First-principles data

[r2SCAN ΔSCF on r2SCAN+rVV10 geometries] SiO2 (amorphous, 4.1 surface OH per nm²), C atom (bonded to 3 H and C; C-C 1.52 Å; one of 2 alike) of intact adsorbed Hf(NEtMe)4, adsorption density 0.69 nm⁻² (remark: not checked against measurements; one small patch, and a learned potential made the glass; the surface is metastable, as it has a lower form; at best metastable, as a reacted form is lower): C 1s BE shift referenced to C attached to 3 H and one C in TEMAHf vapor = -0.30 eV, initial-state part of the C 1s shift (relative to C bonded to 3 H and C in gaseous Hf(NEtMe)4) = 0.54 eV, final-state (screening) part of the C 1s shift (relative to C bonded to 3 H and C in gaseous Hf(NEtMe)4) = -0.84 eV